{"compound": "CHCCCHO(ads) on Ir(100)", "method": "r2SCAN+rVV10//rev-vdW-DF2", "remark": "the same calculation in rev-vdW-DF2 missed its lab check", "formation energy relative to CH4(g), H2O(g) and H2(g) [eV]": 4.69}